Calculated properties

| Formula | Space group | Functional | Average volume per atom [Å^3/atom] |
|---|---|---|---|
| ZnSnF4 | P-1, triclinic | r2SCAN | 13.6 |
| Cs2Cu6Au9 | P4/mmm, tetragonal | PBE | 21.0 |
| MnClF | P3m1, trigonal | r²SCAN+rVV10 | 16.8 |
| YAgS2 | I4_1md, tetragonal | r²SCAN+rVV10 | 21.6 |